{"compound": "KRbTiCl5", "space_group": "Pmmm", "system": "1 + 1 superlattice", "method": "MACE-MPA-0 (machine-learned potential)", "bulk modulus K [GPa]": 15}
{"compound": "Ga4Se4TeS", "space_group": "#44", "system": "1 + 1 superlattice", "method": "SevenNet-0 (machine-learned potential)", "bulk modulus K [GPa]": 21}
{"compound": "GaAu3Ce2La2", "space_group": "#25", "system": "1 + 1 superlattice", "method": "PET-OMat-S (machine-learned potential)", "bulk modulus K [GPa]": 52}
{"compound": "ZrGeO4", "space_group": "Cmmm", "method": "MACE-MPA-0 (machine-learned potential)", "bulk modulus K [GPa]": 196, "observed": "ZrGeO4 (I41/a): bulk modulus = 238 GPa"}
{"compound": "Cd2ScLaCs2S6", "space_group": "#12", "system": "1 + 1 superlattice", "method": "PET-OMat-S (machine-learned potential)", "bulk modulus K [GPa]": 24}
{"compound": "ZnTiHfN", "space_group": "#10", "system": "1 + 1 superlattice", "method": "PET-OMAD-S (machine-learned potential)", "bulk modulus K [GPa]": 140}
{"compound": "Sn2Sb2O4ICl", "space_group": "Amm2", "method": "DFT (PBEsol)", "remark": "doubtful: it relaxed to a cell whose proportions differ from the given one's by over 8%", "bulk modulus K [GPa]": 44}
{"compound": "PdNiSc2", "space_group": "#123", "system": "1 + 1 superlattice", "method": "SevenNet-l3i5 (machine-learned potential)", "bulk modulus K [GPa]": 103}
{"compound": "Ca4Ba2SeTe5", "space_group": "#12", "method": "PET-OMAD-S+D3(BJ) (machine-learned potential)", "bulk modulus K [GPa]": 41}
{"compound": "AlAuPt", "space_group": "#67", "system": "2 + 2 superlattice", "method": "hybrid DFT (HSE06)", "bulk modulus K [GPa]": 168}
{"compound": "NiCoPdPt3Si3Ge3", "space_group": "#6", "system": "1 + 1 superlattice", "method": "MACE-MPA-0 (machine-learned potential)", "bulk modulus K [GPa]": 159}
{"compound": "MnCoFe2", "space_group": "P4/mmm", "system": "1 + 1 superlattice", "method": "MEAM (force field)", "bulk modulus K [GPa]": 181}